Formula	Symmetry	Theory	ε_∞ (isotropic average)	Long-wavelength index of refraction (isotropic average)
BeInAlTe4	#82	DFT (r2SCAN)	7.813	2.795